{"formula": "CdSrH2O2F2", "sg": "Pm, No. 6", "xc": "r2SCAN+D3(BJ)-ATM", "remark": "doubtful", "hole mass (harmonic mean over directions) [m_e]": 2.832}
{"formula": "Ti2MoCr", "sg": "Fm-3m", "xc": "LAK", "remark": "not the ground state", "density of states within about 0.2 eV of the Fermi level [states/eV per atom]": 0.786, "mean Fermi velocity [10⁵ m/s]": 3.300, "spin polarisation near the Fermi level [%]": -46.62, "largest spin moment on one atom [μB]": 3.276}
{"formula": "niobium disilicide (NbSi2)", "sg": "Cmcm, No. 63", "case": "biaxially strained by +2.4% in the (001) plane", "xc": "r2SCAN", "longest distance from Nb to its first shell of neighbours [Å]": 3.063, "strain normal to the (001) plane [%]": -1.374}
{"formula": "Cd2ZnSe3", "sg": "P3m1, No. 156", "case": "uniaxially strained by -3% along [0001]", "xc": "HSE06", "volume [Å³ per atom]": 26.7}
{"formula": "PbHg3Se4", "sg": "P-43m, No. 215", "xc": "PET-OMAD-S (machine-learned potential)", "volume [Å³ per atom]": 31.1}
{"formula": "HgAlPSe", "sg": "R3m", "xc": "BEEF-vdW", "formation energy [eV per atom]": -0.32}
{"formula": "InGaAsSb", "sg": "Pmm2", "case": "-3% uniaxial strain along [100]", "xc": "SCAN", "theoretical band gap [eV]": 0.00}
{"formula": "copper(II) sulphide (CuS)", "sg": "P6_3mc, No. 186", "xc": "r2SCAN+D3(BJ)-ATM", "density of states within about 0.4 eV of the Fermi level [states/eV per atom]": 0.759}
{"formula": "NiCo4", "sg": "Immm, No. 71", "case": "biaxially strained by +2.4% in the (100) plane", "xc": "MEAM (force field)", "remark": "without LO-TO splitting", "highest zone-center phonon [cm⁻¹]": 298}
{"formula": "Hf3Se4Te2", "sg": "C2/m", "case": "-1.5% biaxial strain in the (100) plane", "xc": "r2SCAN+D3(BJ)", "lowest optical phonon at the zone centre (negative if imaginary) [cm⁻¹]": 51.84}
{"formula": "HT-TiPtGe", "sg": "Pnma", "xc": "SOGGA", "volume [Å³ per atom]": 15.2}
{"formula": "BiNa3Se4", "sg": "I-42m, No. 121", "xc": "MACE-MPA-0 (machine-learned potential)", "formation energy [eV per atom]": -0.60}
{"formula": "tellurium (Te)", "sg": "P3_121, No. 152", "case": "+4.5% shear deformation between [0001] and [1-100]", "xc": "PBEsol", "remark": "doubtful: it relaxed to a cell whose proportions differ from the given one's by over 8%", "lowest optical phonon at the zone centre (negative if imaginary) [cm⁻¹]": 79.14}
{"formula": "Zn4CdMgSe2Te4", "sg": "C222, No. 21", "xc": "r2SCAN", "hole mass (harmonic mean over directions) [m_e]": 0.285, "highest zone-centre vibration of the computed cell [cm⁻¹]": 288.2, "energy of mixing from CdZn2SeTe2 and MgZn2SeTe2 in the I-4m2 structure [meV/atom]": -0.513}
{"formula": "PbZn3TeSe3", "sg": "Pm", "xc": "PBEsol", "electron effective mass [electron masses]": 0.28}
{"formula": "Sn4BN3", "sg": "Pm-3m, No. 221", "xc": "r2SCAN+SOC", "formation energy [eV per atom]": 0.58}
{"formula": "ZnInAsTe", "sg": "R3m", "case": "on the lattice of ZnInAsSe", "xc": "N12-SX", "theoretical band gap [eV]": 1.39}
{"formula": "In2Bi2SrO7", "sg": "R32, No. 155", "xc": "AM05", "theoretical smallest direct gap [eV]": 2.979}
{"formula": "AlGaIn3P5", "sg": "Cm, No. 8", "xc": "PBEsol", "formation energy [eV per atom]": -0.31}
{"formula": "CuAuLa2Ge2", "sg": "P-6m2, No. 187", "xc": "LAK", "density of states within about 0.2 eV of the Fermi level [states/eV per atom]": 0.376}
{"formula": "WHfS2Se2", "sg": "C2/m, No. 12", "case": "constrained to the HfTiS2Se2 lattice", "xc": "vdW-DF-cx", "density of states within about 0.2 eV of the Fermi level [states/eV per atom]": 0.665}
{"formula": "Pd2Ag2Al", "sg": "I4/mmm", "xc": "r2SCAN", "lowest optical phonon at the zone centre (negative if imaginary) [cm⁻¹]": 80.43}
{"formula": "YInSc2N4", "sg": "R3m, No. 160", "xc": "evGW0@r2SCAN", "theoretical smallest direct gap [eV]": 2.559}
{"formula": "W5V3", "sg": "Im-3m, No. 229", "case": "biaxially strained by -0.75% in the (110) plane", "xc": "PBEsol", "lowest optical phonon at the zone centre (negative if imaginary) [cm⁻¹]": 151.1}
{"formula": "In4BAs3Sb2", "sg": "Cm, No. 8", "xc": "PET-OMat-S (machine-learned potential)", "formation energy [eV per atom]": -0.02}
{"formula": "PdSr2", "sg": "Fm-3m, No. 225", "xc": "rev-vdW-DF2", "lowest optical phonon at the zone centre (negative if imaginary) [cm⁻¹]": 102.0}
{"formula": "CsSiH2", "sg": "C2, No. 5", "xc": "PET-OMAD-S (machine-learned potential)", "shear modulus (Hill average) [GPa]": 3.60, "Young's modulus (Hill average) [GPa]": 9.48, "highest zone-centre vibration of the computed cell [cm⁻¹]": 1859, "Poisson's ratio (Hill average)": 0.315, "longitudinal speed of sound in a polycrystal [km/s]": 2.266, "transverse speed of sound in a polycrystal [km/s]": 1.177}
{"formula": "Ba2Sb2O7", "sg": "Imma, No. 74", "xc": "PBEsol", "static dielectric constant": 17.0}
{"formula": "Ag2CdSnSe4", "sg": "I-42m", "xc": "GAM", "lowest optical phonon at the zone centre (negative if imaginary) [cm⁻¹]": 34.52}
{"formula": "Al2In3P2Sb3", "sg": "R3m, No. 160", "case": "uniaxially strained by +1.5% along [1-100]", "xc": "PBEsol", "energy relative to the unstrained cell [meV/atom]": 1.244, "uniaxial stress, positive in tension [GPa]": 0.954}
{"formula": "CdBeSi2As4", "sg": "I-4, No. 82", "xc": "PET-MAD-S 1.6+D3(BJ) (machine-learned potential)", "bulk modulus [GPa]": 74}
{"formula": "Mg2Cd2TeS3", "sg": "Pm", "xc": "r2SCAN", "electron effective mass [electron masses]": 0.21}